- Mg2Pd2Al (space group Immm, no. 71), +0.5% strain applied along the [001] axis: r2SCAN d_max from Al to its first coordination shell 2.460 Å, mean ε_trans -0.104 %